Calculated properties

[transition-state theory on ωB97M-V//r2SCAN+rVV10] amorphous SiO₂ after drying, with exposed, strained Si and a free OH coverage of 1.4 per nm², reaction Mo(CO)6 → MoC6O6* (in which the surface's Si-O bond parts), 1.45 nm² supercell, gas pressure 10 Pa (remark: r2SCAN+rVV10 missed its lab check on sticking probabilities; one patch of a glass that a learned potential made; the slab has a lower form; with estimated vibrations): log10 of the rate constant from the adsorbed state in s⁻¹ at 250 °C = -2.0
[transition-state theory on rev-vdW-DF2//r2SCAN+rVV10] amorphous Si₃N₄ surface with 4.3 NH₂ nm⁻² and 4.3 NH nm⁻², reaction N-H* + AlHMe2 → N-AlHMe* + CH4 (AlHMe2 = hydridodimethylaluminium), 1.16 nm² supercell, gas pressure 10 Pa (remark: this method missed its lab check on sticking probabilities; a higher saddle may lie on the way; its edge-sharing tetrahedra may be unusually reactive; one patch of a glass that a learned potential made; the slab has a lower form; with estimated vibrations): log10 of the rate constant from the adsorbed state in s⁻¹ at 250 °C = 3.0